* MoRu2W3 in P4/mmm: TM calculated band gap 0.00 eV
* Al5Cu2Rh3 in P4/mmm: HSE calculated band gap 0.00 eV